First-principles data

When the initial uptake of MoCl5 after the inhibitor C6H6 (100 Pa; a full layer wherever it stays) on uncovered W(110) vs. NH<sub>2</sub>/NH-terminated amorphous Si<sub>3</sub>N<sub>4</sub> (4.3 and 4.3 per nm² respectively) (precursor at 10 Pa) is calculated with transition-state theory on optB88-vdW//r2SCAN+rVV10 (no better than guessing on published processes) (remark: r2SCAN+rVV10 missed its lab check on sticking probabilities; first steps on ideal surfaces, not a film's selectivity; one patch of a glass that a learned potential made; the limits are for a further step that takes 1 s or no time; the slab has a lower form; this approach missed its lab check on selectivity; uptake on Si3N4 may be too high; uptake on W(110) is rough), the log10 uptake-rate ratio, W(110) over Si<sub>3</sub>N<sub>4</sub>, at 250 °C (lower bound) is -6.4, the log10 uptake-rate ratio, W(110) over Si<sub>3</sub>N<sub>4</sub>, at 550 °C (lower bound) is -6.3, the upper end of the range of log10(rate on W(110) / rate on Si<sub>3</sub>N<sub>4</sub>) for uptake at 250 °C is 0.0 and the upper end of the range of log10(rate on W(110) / rate on Si<sub>3</sub>N<sub>4</sub>) for uptake at 550 °C is -5.1.
When the reaction CH2C(O)CHC(CH2)O* + O* → CH2C(O)CHC(CH)O* + OH* on Ru(10-11) is calculated with rev-vdW-DF2 (remark: not checked against measurements), the ΔE<sub>r</sub> (each adsorbed species calculated separately) is 0.72 eV.